With PBE0-D3(BJ)//ωB97X-D3(BJ), we obtain for the gas-phase ion-pair formation e⁻ + MgF(OH) → Mg(OH)⁺ + F⁻ + e⁻ (remark: not checked against measurements) a thermochemical threshold E_th(0 K) of 10.11 eV.
With LAK on r²SCAN geometries, we obtain for an O atom (bonded to 2 In and 2 Zn; 3.47 Å from the defect) at an O vacancy holding one H (charge +1; as H on metal; the missing O was bonded to 2 In and 1 Zn; nearest metals In at 1.9 Å, In at 2.2 Å, Zn at 3.0 Å, Ga at 3.2 Å and In at 3.7 Å) in amorphous 3:1:1 indium-gallium-zinc oxide (remark: such values missed their lab check; a learned potential made the glass; includes a lasting rearrangement of the glass) a ¹⁷O QCC (C_Q) of 2.32 MHz.
Calculations on the T2-type planar fault (I3) lying on (0001) in gallium arsenide (space group P6₃mc, No. 186) with LDA on r²SCAN geometries (remark: not checked against measurements) yield a planar fault energy of -58.7 mJ/m².
Calculations on Ni diffusion in bulk bcc W with GGA-PBEsol (remark: the same calculation in r2SCAN missed its lab check) yield a diffusion activation energy Q, including any defect formation of 4.77 eV.